Simulation summary

Calculations on an O atom (bonded to 2 Ga; to 2 Ga and 1 Zn without the defect; 3.12 Å from the defect) at interstitial H (charge -1; as a hydroxyl; nearest metals Ga at 2.4 Å, Zn at 2.6 Å, Zn at 2.7 Å, Zn at 2.8 Å and Zn at 2.8 Å) in a-GaZnO (Ga:Zn = 1:5) with HSE06 on r²SCAN geometries (remark: such values missed their lab check; a learned potential made the glass; metals trap two of the electrons, and in HSE06 such forms are almost never as stable as charge +1; includes a lasting rearrangement of the glass; the sign means little, as η is near 1) yield an electric quadrupole coupling constant C_Q of the O-17 nucleus of -5.44 MHz.

With r²SCAN with semicore states, we obtain for an O atom (bonded to 3 In at 2.02 to 2.22 Å) in a-InGaO (In:Ga = 1:1) (melt-quench model no. 5, without defects) (remark: such values missed their lab check; a learned potential made the glass) an electric quadrupole coupling constant C_Q of the O-17 nucleus of 3.29 MHz.

With HSE06, we obtain for Li replacing Ge (LiGe) in rutile GeO2 a nearest-neighbor Li-O distance (charge state -3) of 1.97 angstrom and an off-center displacement of Li (charge state -3) of 0.01 angstrom.

Calculations on an O atom (neighbours Zn at 2.03 Å (which has 4 O), In at 2.10 Å (5 O), Zn at 2.17 Å (5 O), In at 2.17 Å (6 O); 3.36 Å from the defect) at an O vacancy (charge 0; the missing O was bonded to 2 In and 2 Zn; nearest metals Zn at 1.4 Å, In at 1.8 Å, Zn at 1.9 Å, In at 2.5 Å and In at 3.5 Å) in non-crystalline In–Ga–Zn oxide with [In]:[Ga]:[Zn] = 2:1:3 with HSE06 ΔSCF on r²SCAN geometries (remark: not checked against measurements; a learned potential made the glass) yield an O 1s BE shift vs. mean O BE of the defect-free film of -0.36 eV.

Calculations on an O atom (bonded to 3 In and 1 Zn; 3.78 Å from the defect) at an O vacancy with one H 3.7 Å away (charge +1; as H on metal; the missing O was bonded to 3 In and 1 Zn; the metals nearest to the vacant site are Zn at 1.6 Å, In at 2.1 Å, In at 2.6 Å, Zn at 3.0 Å and In at 3.0 Å) in amorphous In-Ga-Zn oxide (In:Ga:Zn = 5:1:3) with r2SCAN (remark: such values missed their lab check; a learned potential made the glass) yield an electric quadrupole coupling constant C_Q of the O-17 nucleus of -1.33 MHz and an electric field gradient asymmetry parameter of 0.38.

With rev-vdW-DF2//r²SCAN+rVV10, we obtain for the etch reaction CdF2(s) + 2 H2(g) → CdH2(g) + 2 HF(g) of crystalline CdF2 in Fm-3m (remark: only r2SCAN+rVV10 has a lab check's verdict) an energy change of the overall reaction per etched atom of 2.96 eV.

Calculations on (10-10) cleavage of TaN in #189 (ε phase, cleaved between planes 1.50 Å apart, mixed Ta/N termination on one face and Ta termination on the other) with RPBE on rescaled r²SCAN geometries (remark: not checked against measurements; may be of another magnetic state; may depend on the slab's thickness) yield a relaxed W_sep (1×1 cell, total for the two surfaces) of 5.42 J m⁻².

Calculations on the reaction AlH3(N(CH3)3)* → AlH3* + N(CH3)3* on Al/Ir-terminated IrAl(110) precovered with 9.8 F per nm² (surface cell area 1.02 nm²) with harmonic transition-state theory on r²SCAN+rVV10//rev-vdW-DF2 (remark: the same calculation in rev-vdW-DF2 missed its lab check on clean surfaces' barriers; the surface itself rearranges; a bond is so stretched that an adsorbate may be little more than its pieces; the layer rearranges into a lower form than its reference; it may split as it lands; the layer has a lower arrangement that the search missed; counts from the reactant's rearranged layer; the search may have missed a lower arrangement of the layer; may include a further rebuilding of the surface; no saddle was found on the path; may be too fast, as any rise to the separated fragments isn't counted) yield a log10 of the forward rate constant in s⁻¹ at 200 °C of 4.4, a log10 of the forward rate constant in s⁻¹ at 300 °C of 6.4 and a log10 of the forward rate constant in s⁻¹ at 400 °C of 7.9.

Calculations on an O atom (bonded to 1 Ga and 2 Zn; 4.00 Å from the defect) at interstitial H (charge +1; as a hydroxyl; nearest metals Zn at 2.4 Å, Zn at 2.4 Å, Zn at 2.5 Å, Ga at 2.6 Å and Zn at 2.6 Å) in non-crystalline In–Ga–Zn oxide with [In]:[Ga]:[Zn] = 1:3:6 with LAK on r²SCAN geometries (remark: such values missed their lab check; a learned potential made the glass) yield an electric quadrupole coupling constant C_Q of the O-17 nucleus of 3.00 MHz.

With r2SCAN, we obtain for an In atom (bonded to 5 O; 3.92 Å from the defect) at interstitial H (charge -1; as H on metal; nearest metals In at 1.8 Å, In at 1.9 Å, In at 2.1 Å, Zn at 3.1 Å and In at 3.4 Å) in a-InZnO (In:Zn = 5:1) (remark: such values missed their lab check, which had only other elements; a learned potential made the glass; the structure isn't a minimum in HSE06; usually not the lowest form at this charge) a ¹¹⁵In nuclear quadrupole coupling constant (C_Q) of -285 MHz and an electric field gradient asymmetry parameter of 0.21.

Calculations on the second intermediate in the aqueous cleavage of the Si-O bond of Si(OH)2-O in the ring Si(OH)2O(SiH2O)4 (a cluster model of SiO2) by H3PO4 with H3O⁺ (3 further explicit waters, etchant at 1 mol/L, its parts already together, associative path; at this point: adduct) with ωB97M-V/SMD//B3LYP-D4 yield a WBI(Si–O_leaving) of 0.37, an IAO atomic charge at the Si centre of 1.88 e and an IAO charge q(O) of the leaving atom of -0.85 e.

With HSE06, we obtain for W on Hf's site in HfO2 in Pca21 (net spin 2 μB at charge 0 and 3 μB at charge -1) (remark: such values missed their lab check) a photoluminescence linewidth at 0 K for recombination of a valence-band hole with the defect in charge state -1 of 0.48 eV.

With PBEsol ΔSCF on HSE06 geometries, we obtain for an O atom (bonded to 2 Ga at 1.83 to 1.85 Å and 1 Zn at 2.11 Å; 2.6 Å from the defect's centre; 3.2 Å into the amorphous InGaZnO4 from the interface) at an O vacancy with 2 N in place of 2 O beside it (charge +6; 4.0 Å into the amorphous InGaZnO4 from the interface) in a stack of SiO2 on InGaZnO4 (both amorphous, model 2) (remark: atoms' shifts narrowly missed their lab check; one small model of the interface; includes a wider rearrangement of the stack; an unsure alignment; atoms move off their sites; the defect has rebonded away from its first site; a final state kept from drawing electrons into an empty level) a defect-induced shift in the O 1s binding energy of the same atom of 1.73 eV, an O 1s binding-energy shift excluding final-state screening, vs. the same atom with no defect of 1.72 eV and a core-hole screening contribution to the O 1s shift with respect to the same atom in the absence of the defect of 0.01 eV.

With DD-RSH-CAM, we obtain for an interstitial Au atom (Au_i) in InSb-I a nearest-neighbor Au-Sb distance (charge state +1) of 2.80 angstrom.

With PBEsol ΔSCF on r²SCAN+rVV10 geometries, we obtain for a C atom (bonded to 3 H and C) of intact adsorbed acetic acid on Cu2O(111) (clean surface) (coverage 0.81 × 10¹⁴ cm⁻²) (remark: its lab check passed, but had no case like this; another termination may be more stable; the surface is metastable, as it has a lower form; includes a rearrangement of the slab; less sure, as electrons probably drifted into a level that the hole pulls down) a C 1s binding energy (referenced to the vacuum level of the adsorbate-free surface, calibrated to one measured line) of 291.08 eV.

With ωB97M-V//ωB97X-D3(BJ), we obtain for the gas-phase oxidative addition of SiH4 to the iridium complex Ir(hfac)(CO)2, yielding IrH(SiH3)(hfac)(CO)2 (hfac: hexafluoroacetylacetonate) an Eckart tunneling correction factor for the highest transition state at 100 °C of 1, an Eckart tunneling correction factor for the highest transition state at 200 °C of 1, an Eckart tunneling correction factor for the highest transition state at 300 °C of 1 and an Eckart tunneling correction factor for the highest transition state at 400 °C of 1.

With r²SCAN ΔSCF, we obtain for an O atom (bonded to 4 Hf at 2.02 to 2.56 Å; 3.6 Å from the defect's centre; 3.3 Å into the amorphous HfO2 from the electrode's outer plane) at an O vacancy (3.8 Å into the amorphous HfO2 from the electrode's outer plane) in a stack of Ti3AlC(001)/a-HfO2/Ti3AlC(001) MIM structure (remark: atoms' shifts narrowly missed their lab check; one small model of the interface; the stack's own moments are left out; the oxide's binding energies are probably too high) an O 1s core-electron binding energy (CEBE) from the Fermi level, with one-line calibration to experiment of 531.28 eV.

Calculations on an interstitial Zn atom (Zn_i) in rhombohedral LaAlO3 with HSE06 (remark: this charge state isn't settled) yield a nearest-neighbor Zn-O distance (charge state -2) of 2.17 angstrom.

Calculations on a Ga atom (bonded to 4 O; 3.32 Å from the defect) at two interstitial H from a split H2 (charge 0; as one H on metal and a hydroxyl; the metals nearest to either H are In at 1.7 Å, Ga at 2.5 Å, In at 2.7 Å, In at 2.8 Å and In at 3.0 Å) in a-InGaO (In:Ga = 2:1) with HSE06 on r²SCAN geometries (remark: such values missed their lab check; a learned potential made the glass) yield a NQCC C_Q for Ga-71 of 26.0 MHz.

Calculations on the reaction Ti(CH3)2Cp2* → Ti(cyclo[CCHCHCHCH])(CH3)2(Cp)* + H* on Si/Ti-terminated Ti5Si3(0001) with harmonic transition-state theory on RPBE//rev-vdW-DF2 (remark: the program warned about an electronic state; the barrier may be too low, as DFT didn't follow the whole path) yield a log10 of the forward rate constant in s⁻¹ at 200 °C of 5.8, a log10 of the forward rate constant in s⁻¹ at 300 °C of 6.9, a log10 of the forward rate constant in s⁻¹ at 400 °C of 7.8 and a log10 of the reactive sticking coefficient at 300 °C of -10.0.

Calculations on surface-bound Mo(NH3)I3 on (001)-oriented, Mo/N-terminated beta-phase Mo2N with rev-vdW-DF2 (remark: close to its periodic image, so may depend on the cell's size; some starts fell apart, so it may be short-lived) yield a net adsorbate charge (Bader partitioning of the electron density) of -0.59 e, a ΔΦ_ads at an area of 1.08 nm² per adsorbate of -0.53 eV and a highest harmonic vibrational frequency of the adsorbate of 3408 cm⁻¹.

Calculations on missing O atom with N added, near the boundary of amorphous HfO2 on amorphous In2O3 (1.0 Å from interface 1 on the amorphous HfO2 side) with HSE06 (remark: one site in one model; shallow levels aren't counted; the defect moves or rebonds away from this site; includes a wider rearrangement of the stack; a more oxidized form may be more stable) yield a thermodynamically stable charge state with E_F at the valence band maximum of amorphous In2O3 of 5 e.

Calculations on the band of the Si-Si stretch of Si bonded to three Cl and Si (mixed with the symmetric Si-Cl stretch of Cl bonded to Si; one mode per cell) at the reacting site after the step O-SiMe3* + Si2Cl6 → O-Si(SiCl3)Cl2* + SiMe3Cl (earlier: SiMe3(NMe2) binds at O-H and loses NMe2 as HNMe2; SiCl3 = trichlorosilyl) on (101)-oriented alpha-cristobalite SiO2 with 4.9 Q3 Si-OH surface sites per nm² (cell area 1.6 nm²) with PBEsol (remark: not checked against measurements; the product may have lower forms; rough, from few k-points) yield an in-plane infrared intensity I_x + I_y per cell of 60 km/mol.

With harmonic transition-state theory on rev-vdW-DF2, we obtain for CH3CH* → CH2CH* + H* on the Al-terminated D0₂₃ ZrAl3(110) surface (remark: this method missed its lab check on barriers) a log10 of the forward rate constant in s⁻¹ at 200 °C of 0.8, a log10 of the forward rate constant in s⁻¹ at 300 °C of 2.9, a log10 of the forward rate constant in s⁻¹ at 400 °C of 4.4 and a log10 k_b (s⁻¹ per site, unit coverages) at 300 °C of 6.2.